Calculated properties

According to HSE06 hybrid DFT, a (10-11)-oriented slab of Cr2Pd2C (about 7 Å thick, orientation given in the ordered crystal's axes, with iron in place of the outermost chromium) has a net magnetic moment μ of 1.08 Bohr magnetons per atom. At the DFT (PBEsol) level, a (110)-oriented slab of TmTl (around 11 angstroms thick, outermost thallium swapped out for zinc) shows a net magnetic moment μ of 0.60 Bohr magnetons per atom. At the DFT-LDA level, VFe2Zn3 (space group P4/mmm) shows a net magnetic moment μ of 0.77 Bohr magnetons per atom. According to HSE06 hybrid DFT, the (010) face of VAlO3 (space group P2_1/m) (12.2 Å slab) (remark: not the ground state) has a net magnetic moment μ of 0.40 Bohr magnetons per atom. According to r2SCAN meta-GGA, the (110) surface of TiMnFeCo (space group F-43m) (6.1 Å film) (remark: doubtful) has a net magnetic moment μ of 1.52 Bohr magnetons per atom. According to BEEF-vdW, a (110) film of Cs2Rh2NiS4 (about 8 Å thick (on the ordered crystal's own axes), with Te for the outermost S) has a net magnetic moment μ of 0.18 Bohr magnetons per atom. At the HSE06 hybrid DFT level, the (110) surface of BaSrCrO4 (space group P21/m) (8.0 Å film) shows a net magnetic moment μ of 0.29 Bohr magnetons per atom. At the HSE06 hybrid DFT level, the (110) face of Hf2FeCu (space group P4/mmm) (8.8 Å slab) shows a net magnetic moment μ of 0.06 Bohr magnetons per atom. According to HSE06 hybrid DFT, CsCo2S2 (space group I4/mmm) has a net magnetic moment μ of 1.00 Bohr magnetons per atom. According to WC, MnAu2Zn (space group Fm-3m) has a net magnetic moment μ of 1.00 Bohr magnetons per atom. When MnAu2Zn (B2, Pm-3m) is measured, the saturation moment per atom is 1.15 μB. According to DFT (PBEsol), TiHf2NbO8 (space group Cmmm) has a net magnetic moment μ of 0.07 Bohr magnetons per atom. At the DFT (PBEsol) level, the (0001) face of Co2PtNi3 (space group R-3m) (12.4 Å slab) shows a net magnetic moment μ of 1.00 Bohr magnetons per atom. According to LDA+U, the (11-20) face of KUF6 (space group R-3) (7.7 Å slab) has a net magnetic moment μ of 0.12 Bohr magnetons per atom. At the DFT (PBEsol) level, RhCoRu2Ni2 (space group Cm) (remark: doubtful: it relaxed to a cell whose proportions differ from the given one's by over 8%) shows a net magnetic moment μ of 0.33 Bohr magnetons per atom. According to DFT-LDA, a (111)-oriented slab of Mn3Sb (around 9 angstroms thick, outermost manganese swapped out for nickel) has a net magnetic moment μ of 0.92 Bohr magnetons per atom. According to DFT (PBEsol), a (001)-oriented slab of HfVO4 (~10 Å slab cut parallel to the {110} planes of the tetragonal parent structure) has a net magnetic moment μ of 0.17 Bohr magnetons per atom.